First-principles data

wurtzite AlN (space group P63mc), vacancy of N, charge 0, spin 1/2, about Cs symmetry, nucleus: Al with 4 N at 1.88 to 1.90 Å, 5.89 Å from the atom with the most spin, mean of 2 alike / PBEsol on HSE06 geometries / aluminum-27 nuclear quadrupole coupling eQV_zz/h 1.93 MHz / atomic spin population (Voronoi partitioning) 0.007 electrons
Sr₂TiO₄ member of the Ruddlesden-Popper homologous series, (001)-oriented film under +1% biaxial strain, space group I4/mmm / DD-PBE0 on r2SCAN+rVV10 geometries (remark: not checked against measurements) / calculated band gap 3.8 eV